First-principles data

With G0W0@ωB97X-D3(BJ)//ωB97X-D3(BJ), we obtain for gaseous Si(CF3)2 (name: bis(trifluoromethyl)silicon) (remark: not checked against measurements) a binding energy of occupied level 10, counted from the highest, with levels of like energy grouped of 20.3 eV, a binding energy of occupied level 11, counted from the highest, with levels of like energy grouped of 21.0 eV, a binding energy of occupied level 12, counted from the highest, with levels of like energy grouped of 23.6 eV, a binding energy of occupied level 13, counted from the highest, with levels of like energy grouped of 23.8 eV, a binding energy of occupied level 14, counted from the highest, with levels of like energy grouped of 38.2 eV and a binding energy of occupied level 15, counted from the highest, with levels of like energy grouped of 40.8 eV.